reaction Ru(Me-amd)2(CO)2* → Ru(Me-amd)2(CO)* + CO* on Ru(0001) precovered with 4.4 C2H5 per nm², 1.59 nm² cell, Me-amd: N,N'-dimethylacetamidinate by rev-vdW-DF2 (remark: this method missed its lab check on clean surfaces' barriers; the barrier may be too high, as the path starts above the reactants' lowest state; the layer rearranges into a higher form than its reference, and a lower one may exist; the search may have missed a lower arrangement of the layer; the clean surface was searched harder than the layer; it binds differently on the clean surface) => TS energy shift, covered minus clean surface, gas-referenced 3.17 eV
α-cristobalite SiO2(101) slab bearing 4.9 single silanols (≡Si-OH) per square nanometer of surface, band of the rock of CH3 bonded to N (mixed with the bend of OH bonded to Si; the higher in wavenumber of 2 such; one mode per cell) at the reacting site after the step O-HfCl3* + MeNH2 → O-HfCl2(NHMe)* + HCl (earlier: HfCl4 binds at O-H and loses Cl as HCl), 1.6 nm² cell by r²SCAN+rVV10 (remark: the product may have lower forms) => relative contribution of the named vibration to the band 57 %
aqueous cleavage of the Si-O bond of SiF3-OAl(OH)3⁻ (a cluster model of a silicate of Al) by F⁻, 3 further explicit waters, etchant at 1 mol/L, associative path by r²SCAN-D4/SMD//B3LYP-D4 (remark: this method missed its lab check; continuum solvation is poor at so high a charge; includes the metal's uptake of water; the metal may hold too few waters; forms with a further bridge, which can be much lower, were left out) => fourth transition-state free energy with respect to infinitely separated reactants (silicon–oxygen bond cleavage, 25 °C) 34.2 kJ mol⁻¹, ΔGPC relative to isolated reactants (T = 25 °C) 7.8 kJ mol⁻¹
amorphous HfOF2, reaction Hf* + F* + HI(g) → HfI* + HF(g) at a top Hf atom (originally bonded to 6 F), 1.39 nm² cell by HSE06-D3(BJ)//r²SCAN+rVV10 (remark: not checked against measurements; one site of one small amorphous model) => reaction energy of the ligand's uptake 0.26 eV
gaseous AsMe2(NEt2), name: (diethylamino)dimethylarsine by binary-encounter-Bethe (BEB) theory on G0W0 levels//ωB97X-D3(BJ) (remark: not checked against measurements) => total ionization cross section at an incident electron energy of 70 eV 25.4 Å², total ionization cross section at an incident electron energy of 100 eV 24.4 Å², total ionization cross section at an incident electron energy of 200 eV 18.9 Å², total ionization cross section at an incident electron energy of 500 eV 10.9 Å², total ionization cross section at an incident electron energy of 1000 eV 6.55 Å²
elementary step CH3CH2OH* → CH3CHOH* + H* on PF3-covered Rh(111) with 3.0 preadsorbed PF3 per nm², 1.01 nm² cell by rev-vdW-DF2 (remark: this method missed its lab check on clean surfaces' barriers; any barrier to entering the layer is left out) => transition-state level on the energy profile, with the gas-phase reactant as zero -0.24 eV
rutile GeO2 (P42/mnm), Rh on Ge's site, charge 0, spin 1/2, about D2h symmetry, nucleus: Ge with 6 O at 1.88 to 1.91 Å, 3.44 Å from the atom with the most spin, mean of 4 alike by DD-PBE0 on HSE06 geometries (remark: the isotropic part lacks core polarization) => a_iso(⁷³Ge) 0.52 MHz, ⁷³Ge dipolar hyperfine constant T (A∥ = a_iso + 2T) -0.04 MHz
wurtzite AlN, Ti-for-Al substitution adjacent to a Ca-for-Al substitution, charge -1, spin 1/2, about Cs symmetry, nucleus: N with 2 Al at 1.84 Å, 1 Ti at 1.90 Å and 1 Ca at 2.26 Å, 1.9 Å from the atom with the most spin by hybrid DFT (HSE06) => ¹⁴N HFC principal value Aii (lowest in magnitude) -2.90 MHz, intermediate-magnitude principal value of the ¹⁴N hyperfine tensor -3.36 MHz, largest-magnitude principal value of the ¹⁴N hyperfine tensor -5.25 MHz, core-polarization contribution to the ¹⁴N isotropic hyperfine coupling constant 0.94 MHz
a free-standing (101) film of 8 cation layers cut from polar orthorhombic (Pca21) HfO2, polar axis c, with 5 H2O taken up on each face per 36 Å² cell by one-shot HSE06 on r²SCAN+rVV10 orbitals and geometries (remark: not checked against measurements; includes the effect of the field from its faces' net charge) => surface excess energy per unit area relative to the parent crystal and gaseous H2O at 0 K, averaged over both sides -0.427 J m-2, energy measured from the monoclinic (P21/c) bulk and a reservoir of free H2O at 0 K -49.3 meV per cation
TDMAZ precursor adsorbed on clean Pd(111), coverage 0.95 per nm², intact by vdW-DF2 (remark: the same calculation in r2SCAN+rVV10 missed its lab check) => energy of adsorption, negative when adsorption is favorable -2.04 eV
amorphous GaZnO_x (Ga/Zn = 1/5), O atom (neighbours Ga at 1.91 Å (which has 3 O), Zn at 2.00 Å (4 O), Zn at 2.00 Å (4 O), Zn at 2.17 Å (4 O); 2.48 Å from the defect) at an O vacancy (charge 0; the missing O was bonded to 1 Ga and 3 Zn; nearest metals Ga at 1.4 Å, Zn at 1.7 Å, Zn at 2.0 Å, Zn at 2.3 Å and Zn at 3.4 Å) by LAK ΔSCF on r²SCAN geometries (remark: not checked against measurements; a learned potential made the glass) => O 1s core-level binding energy shift relative to the O average in the defect-free film 0.22 eV
O interstitial near where Al2O3 meets the (0001) face of Al0.25Ga0.75N, 0.9 Å into the amorphous Al2O3 from interface 1, the Ga face, (0001), of Al0.25Ga0.75N against Al2O3, bonded to 3 Al at charge +1, bonded to 3 Al at charge -2 by TASK (remark: one site in one model; the defect moves or rebonds away from this site; the same calculation in HSE06 missed its lab check) => thermodynamic charge-state transition energy (0/-2) from the valence band top of Al0.25Ga0.75N 1.08 eV
GaN (P6_3mc), PKA on the N sublattice, wurtzite structure, bonded to 4 Ga, 192-atom cell at 0 K, kicked along [0.45 -1 0.55 0.56], 32° from pointing at a bonded neighbour, on a line that passes 1.0 Å from the Ga atom 1.6 Å ahead, one trajectory after a recoil of 15.7 eV by r²SCAN molecular dynamics => distance between the recoiling atom and its original site 294.04 fs into the recoil 2.17 Å, distance between the recoiling atom and its original site 439.57 fs into the recoil 2.08 Å
amorphous In-Ga-Zn-O (In:Ga:Zn = 3:1:2), O atom (bonded to 3 In and 1 Zn; 3.84 Å from the defect) at interstitial H (charge +1; as a hydroxyl; nearest metals Zn at 2.5 Å, In at 2.5 Å, In at 2.8 Å, In at 2.9 Å and Ga at 2.9 Å) by HSE06 on r²SCAN geometries (remark: such values missed their lab check; a learned potential made the glass) => ¹⁷O quadrupole coupling constant (C_Q) 4.93 MHz
ordered Hf0.5Zr0.5O2 (Pc), W-for-Hf substitution adjacent to a Mg-for-Hf substitution, polar orthorhombic phase, Hf and Zr in alternate (001) planes, charge -2, spin 1, about C1 symmetry, nucleus: W with 7 O at 2.02 to 2.29 Å, part of the defect and with the most spin by DD-PBE0 on HSE06 geometries (remark: transition-metal guests' couplings missed their lab check; much of the isotropic part may be the PAW potential's error; the PAW potential made test molecules' isotropic parts too large; the orbital term is left out, and may be large; the isotropic part lacks core polarization) => isotropic hyperfine parameter a for ¹⁸³W -197 MHz
rhombohedral Bi2Se3 (R-3m), Co-for-Bi substitution, with the pure elements as reservoirs by rev-vdW-DF2 with HSE06 band edges (remark: not checked against measurements) => defect formation energy at mid-gap 1.51 eV, favored charge state for the Fermi level at the gap center 0.00 e
SiBr3N(CH3)2/MoSi2(110) (tetragonal phase, Mo/Si-terminated) by RPBE//rev-vdW-DF2 (remark: the same calculation in rev-vdW-DF2 missed its lab check on binding energies; an adsorbate has partly split) => adsorption free energy in the harmonic approximation at 200 °C and 10 Pa 0.75 eV, adsorption free energy in the harmonic approximation at 300 °C and 10 Pa 1.03 eV, adsorption free energy in the harmonic approximation at 400 °C and 10 Pa 1.30 eV
diamond cubic Si, substitutional Pt atom adjacent to a substitutional B atom, net spin 1 μB at charge 0 and 0 μB at charge -1 by DFT (r2SCAN) (remark: such barriers missed their lab check, and real ones can be far lower) => Marcus barrier for conduction-band electron capture by the 0 charge state 0.07 eV, hole capture barrier from Marcus theory (initial charge state -1) 0.71 eV
amorphous InGaO_x (In/Ga = 1/5), O atom (bonded to 1 In and 2 Ga at 1.80 to 2.18 Å), defect-free, quenched sample 6 by r²SCAN with semicore states (remark: such values missed their lab check; a learned potential made the glass) => ¹⁷O quadrupole coupling constant (C_Q) 5.24 MHz
amorphous Ga-Zn oxide (Ga:Zn = 2:1), O atom (bonded to 2 Ga and 1 Zn at 1.81 to 1.91 Å), defect-free, quenched sample 7 by LAK on r²SCAN geometries (remark: such values missed their lab check; a learned potential made the glass) => ¹⁷O quadrupole coupling constant (C_Q) 4.95 MHz
amorphous In-Ga-Zn oxide (In:Ga:Zn = 1:1:2), In atom (bonded to 5 O at 2.07 to 2.33 Å), defect-free, quenched sample 7 by LAK on r²SCAN geometries (remark: such values missed their lab check, which had only other elements; a learned potential made the glass) => C_Q(¹¹⁵In) 145 MHz
ordered GeSe0.25S0.75 (P-1), Pd-for-Ge substitution, an ordered alloy, on the 2i site with 2 S + 1 Se neighbours at a mean 2.48 Å by DD-RSH-CAM => Pd–S nearest-neighbour bond length for charge 0 2.34 Å, off-centre displacement of the Pd atom at charge 0 0.83 Å, Pd–S nearest-neighbour bond length for charge -1 2.46 Å, off-centre displacement of the Pd atom at charge -1 0.87 Å, Pd–S nearest-neighbour bond length for charge -2 2.37 Å, off-centre displacement of the Pd atom at charge -2 1.27 Å
orthorhombic Hf0.5Zr0.5O2(100) on amorphous SiO2, O atom (bonded to 2 Hf at 2.12 to 2.19 Å and 2 Zr at 2.14 to 2.29 Å; 2.4 Å from the defect's centre; 5.1 Å into the orthorhombic Hf0.5Zr0.5O2 from the interface) at an O vacancy (charge 0; 5.9 Å into the orthorhombic Hf0.5Zr0.5O2 from the interface) in a stack by HSE06 ΔSCF (remark: atoms' shifts narrowly missed their lab check; one small model of the interface; the alloy is an ordered stand-in) => O 1s core-level binding-energy shift relative to the mean line inside the defect-free orthorhombic Hf0.5Zr0.5O2 0.27 eV
amorphous In-Ga-Zn-O (In:Ga:Zn = 1:4:1), O atom (bonded to 1 In and 2 Ga; 3.83 Å from the defect) at an O vacancy (charge +2; the missing O was bonded to 1 In and 2 Ga; nearest metals Ga at 2.6 Å, In at 2.6 Å, Ga at 2.8 Å, Ga at 3.0 Å and Ga at 3.2 Å) by DFT (r2SCAN) (remark: such values missed their lab check; a learned potential made the glass) => ¹⁷O quadrupole coupling constant (C_Q) 5.90 MHz, asymmetry parameter η of the electric field gradient tensor 0.23
intermediate along the protonolysis pathway Rh(CH2CHCH2)(CO)2(g) + PH3(g) → Rh(PH2)(CO)2(g) + CH3CHCH2(g), singlet, whose only reacting bonds are the old Rh-C and the new Rh-P by ωB97X-D3(BJ) => r(H–C) for the bond made in the reaction 2.50 Å, Mayer bond order of the H–C bond formed in the reaction 0.04
Langmuir–Hinshelwood step Si2H6* + Br* → SiH3SiH2* + HBr* on Br-precovered (7.4 Br per nm²), Si-terminated Mo3Si(110), 1.35 nm² cell by RPBE//rev-vdW-DF2 (remark: the layer rearranges into a higher form than its reference, and a lower one may exist; an adsorbed state may be short-lived; the barrier may be too low, as DFT didn't follow the whole path) => Ea,rev (from separately adsorbed products) 1.59 eV
gas-phase abstraction ScCp2Cl + SiH3 → ScCp2 + SiH3Cl by ωB97X-D3(BJ) => r(Sc–Cl) of the reacting bond in the first reactant 2.37 Å, Mayer bond index for the Sc-Cl bond that reacts in the first reactant 1.00, Hirshfeld partial charge on the Sc atom of the first reactant 0.44 e
monoclinic ZrO2 (P21/c), C on O's site next to N on O's site, charge 0, spin 1/2, on the O site with 4 Zr at a mean 2.21 Å and the O site with 3 Zr at a mean 2.09 Å, about C1 symmetry, nucleus: O with 4 Zr at 2.12 to 2.28 Å, 3.4 Å from the atom with the most spin by hybrid DFT (HSE06) (remark: this charge is never the stable one) => p-orbital spin population in the atom's PAW sphere 0.009 electrons
the aqueous oxidation of the Si-Si bond of SiH3-SiH3 (a cluster model of silicon) by H2O2, 2 further explicit waters, etchant at 1 mol/L, multistep oxidation by r²SCAN-D4/SMD//B3LYP-D4 (remark: this method missed its lab check; the change with temperature is unreliable) => per-bond log10 TST rate (rate in s⁻¹) for 1 M etchant at T = 80 °C -5.4
ferroelectric LiNbO3, Fe in an interstitial position by DFT (r2SCAN) (remark: a lower state may be missing) => number of unpaired electrons in the +6 charge state 2, number of unpaired electrons in the -2 charge state 4, Fe local moment for q = +6 (PAW sphere) 2.54 μ_B, Fe local moment for q = -2 (PAW sphere) 3.04 μ_B
surface reaction Ta(CH3)3(NH2)Cl2(ads) + H(ads) → Ta(CH3)2(NH2)Cl2(ads) + CH4(ads) on N-terminated ε-TaN(10-11) by harmonic transition-state theory on optB88-vdW//rev-vdW-DF2 (remark: the same calculation in rev-vdW-DF2 missed its lab check on barriers; a bond is so stretched that an adsorbate may be little more than its pieces; the barrier may be far too high, as the path may not begin at the reactant's lowest pose; the path may not begin at the reactant's pose; no saddle, as the path falls straight to the products) => log10 of the site-normalized backward rate constant in s⁻¹ at unit coverages, 300 °C -10.6
perovskite-type BaTiO3 in which zinc replaces 1 of the barium atoms in 8 formula units, stress-free, space group P4mm, pseudocubic axes a ≤ b ≤ c by PBEsol on r²SCAN+rVV10 geometries (remark: not checked against measurements) => average Born effective charge of Ti along the a axis 6.61 e, avg. Ti Born effective charge (BEC, bb component) 6.61 e, mean Z*cc(Ti) 5.08 e, average Born effective charge of O along the a axis -3.11 e, avg. O Born effective charge (BEC, bb component) -3.11 e, mean Z*cc(O) -2.61 e